[r2SCAN] rhombohedral Li3 Pb1 Pt1 (R3m, rhombohedral): magnetization M = 0.0 μ_B/atom
[r2SCAN+rVV10] TlFeSbI6 (P-1): mass density = 5.39 g/cm3, energy relative to competing phases = 65 meV per atom, cohesive energy = 2.47 eV atom⁻¹
[r2SCAN+rVV10] MgH6C2O6S2 (P-3), orbitals: C H Mg O S: exfoliation energy per unit area = 5.7 meV Å⁻², C s-orbital character of the VBM in the freestanding monolayer = 0.0 %, C p-orbital character of the VBM in the freestanding monolayer = 1 %, H s-orbital character of the VBM in the freestanding monolayer = 0.0 %, Mg s-orbital character of the VBM in the freestanding monolayer = 0.0 %, O s-orbital character of the VBM in the freestanding monolayer = 0.0 %
[r2SCAN] Na4NiO4 (P42/nmc): V/N = 15 Å^3/atom